When the (Y_Hf–C_O) defect complex in monoclinic hafnium oxide (#14) (charge 0, spin 1/2, on the O site with 3 Hf at a mean 2.08 Å, about C1 symmetry, nucleus: O with 3 Hf at 2.04 to 2.13 Å, 2.71 Å from the atom with the most spin) is calculated with r²SCAN on HSE06 geometries, the net spin on the atom (in its Voronoi cell) is 0.034 electrons.